Computed values

| Formula | Symmetry | System | Theory | Remark | Result |
|---|---|---|---|---|---|
| Y3Pd4 | R-3, No. 148 | r2SCAN lattice parameters and atomic positions | LAK + Boltzmann transport with a constant relaxation time | the same calculation in r2SCAN missed its lab check on Hall coefficients for a constant mean free path; the mean Hall coefficient's sign depends on the scattering that is assumed | ordinary low-field Hall coefficient RH for B ∥ a at 295 K (negative for electrons) -2.18 ×10⁻¹⁰ m³/C; weak-field ordinary Hall constant at 295 K for a c-axis field (positive if hole-like) -0.248 ×10⁻¹⁰ m³/C; low-field ordinary Hall constant at 295 K, averaged over field directions (positive if hole-like) -1.54 ×10⁻¹⁰ m³/C |
| reaction Me-amd* → CH3CNCH3* + CH3N* on Al/Sc-terminated Al3Sc(111) | - | Me-amd: N,N'-dimethylacetamidinate | RPBE//rev-vdW-DF2 | - | energy barrier for the surface reaction from the adsorbed initial state 0.35 eV |
| gaseous InCl3(AsH3)⁻ | - | doublet, in loosely held pieces, anion of: (arsine)trichloroindium | ωB97X-D3(BJ) | - | ZPE 0.715 eV; smallest harmonic wavenumber 20 1/cm; highest ν_harm 2318 1/cm |
| wurtzite AlN:Si with 18.8% cation-site substitution and 6.25% of cation sites vacant for charge compensation | - | cell and ions relaxed to zero stress, single Al36Si9N48 SQS cell | LDA | the same calculation in r2SCAN+rVV10 missed its lab check | ε∞ (E ⊥ c) 4.46; ε∞,∥ 4.66 |
| 3C-SiC | F-43m | Mn on C's site, charge +1, 2 unpaired electrons, Mn relaxed off the site, like an interstitial beside a vacancy, no free-carrier scattering, 1e20 defects/cm³ | PBEsol (partly with r²SCAN force constants) + T-matrix and Boltzmann transport | the same calculation in r2SCAN missed its lab check on dopants that give free carriers; the defect's scattering is probably a little low; leaves out scattering by the defect's spin or reorientation; may not be converged in the phonon mesh; from a small supercell, whose images affect the defect strongly | phonon thermal conductivity at 300 K with mean free paths limited to 20 nm by boundary scattering 25.5 W/mK; phonon thermal conductivity at 300 K with mean free paths limited to 100 nm by boundary scattering 48.3 W/mK; phonon thermal conductivity at 300 K with mean free paths limited to 1000 nm by boundary scattering 73.2 W/mK |
| (La, Cl) co-doped rutile TiO2 with 1 La replacing Ti and 1 Cl replacing O in 8 formula units | - | minimum-energy arrangement among those tried, cell and ions relaxed to zero stress, Imm2, a ≤ b along the undistorted rutile axes | GGA-PBEsol | not checked against measurements | lattice parameter a 4.904 angstrom; lattice parameter b 4.904 angstrom; lattice parameter c 3.038 angstrom; volume per formula unit 36.17 Å^3; max(abs(α − 90°), abs(β − 90°), abs(γ − 90°)) 8.1 ° |
| bare Pt(111) substrate | - | ordered monolayer of the thiol C8H18S (R-SH → RS* + ½ H2, R = octyl), coverage 3.75 molecules nm⁻², 1 per surface cell | optB88-vdW on rev-vdW-DF2 geometries | this kind of calculation missed its lab check; such changes were mostly too negative; noisy by about 0.05 eV | work function shift relative to the uncoated surface -2.07 eV |
| gaseous CFBr3 | - | name: tribromofluoromethane | PBE0-D3(BJ)//ωB97X-D3(BJ) | - | vertical IE 10.20 eV |
| clean tungsten (110) surface | - | reaction Ru(tmm)(CO)3 → C7H5O3Ru* + H* (by C-H scission; Ru(tmm)(CO)3 = tricarbonyl(trimethylenemethane)ruthenium) at a full inhibitor layer of butanal (bound by butanal → C4H7O* + ½ H2; 4.0 per nm²), surface cell area 1.48 nm² | r²SCAN+rVV10 | not checked against measurements; an unconfirmed saddle; the inhibitors move aside, over an unknown barrier | apparent barrier (transition state vs. separated reactants) 1.71 eV; activation energy from the adsorbed state 2.15 eV; change in transition-state energy on inhibition, inhibited minus uninhibited, most favourable site on each surface 7.49 eV |
| CF2CCHCCF adsorbed on Al-terminated θ-CuAl2(001) | - | - | rev-vdW-DF2 | - | minimum adsorbate–surface C–Al distance 1.99 angstrom; largest F-C bond length inside the adsorbate 1.41 angstrom; longest C-C bond length in the adsorbate 1.51 angstrom; d(C–H) in the adsorbate 1.10 angstrom |
| gas-phase dissociative ionization e⁻ + Zn(NEtMe) → Zn⁺ + NEtMe + 2 e⁻ | - | - | ωB97M-V//ωB97X-D3(BJ) | not checked against measurements | minimum energy thermochemically required for the reaction at 0 K 9.77 eV |
| gas-phase reaction WCl5(OiPr) → WCl4(OiPr) + Cl | - | - | ωB97M-V//PBE0-D3(BJ) | - | bond dissociation enthalpy at 298 K 199.9 kJ mol⁻¹; reaction Gibbs free energy at 298 K and 1 bar 158 kJ mol⁻¹; reaction Gibbs free energy at 500 K and 1 bar 129 kJ mol⁻¹; reaction Gibbs free energy at 700 K and 1 bar 101 kJ mol⁻¹ |